Calculated properties

r2SCAN+rVV10 predicts that Ga37As34 (gallium arsenide) [P3m1] has an energy of formation of -0.35 eV/atom.
r2SCAN gives ZrSiSe [I4/mmm] a net moment of 0.00 μB/atom.
r2SCAN+rVV10 gives K2RuH6 (potassium ruthenium hydride) [Fm-3m] (remark: the magnetic order is undecided) a largest atomic moment of 1.05 μB, a magnetisation of 0.00 T and a lead of parallel spins over the best other order of 0.0 meV per magnetic atom.
r2SCAN predicts that a (001) slab of Zr3PbSnC2 (zirconium lead tin carbide) [P2/m] has a work function of 4.84 eV.
r2SCAN+rVV10 gives PdPt4Te8 (palladium platinum telluride) [P-3m1] a volume of 24.9 Å³/atom.
r2SCAN+rVV10 gives an intermetallic MgTaNb2(001) slab [P4/nmm] a work function of 3.39 eV.
r2SCAN gives intermetallic Zr2Fe3Ni [Pmma] (remark: the magnetic order is undecided) a net moment of 0.96 μB/atom.
r2SCAN predicts that GeAs2O7 [P21] has an energy of formation of -1.38 eV/atom.
r2SCAN predicts that Li2SrB14 (lithium strontium boride) [P4/mbm] has a shear modulus of 116 GPa and a Young's modulus of 278 GPa.
r2SCAN predicts that Hg3Pd2Ir3Te6 (mercury palladium iridium telluride) [Cmcm] has a density of 10.59 g/cm³, an energy above competing phases of 51 meV/atom, a cohesive energy of 3.43 eV/atom and a states at Fermi level of 0.31 per eV per atom.
r2SCAN+rVV10 gives Ba2CeN2 (barium cerium nitride) [C2/m] a net moment of 0.00 μB/atom.
HSE06 gives ordered Cs1.5K0.5TeO3 [P321] a calculated band gap of 4.70 eV.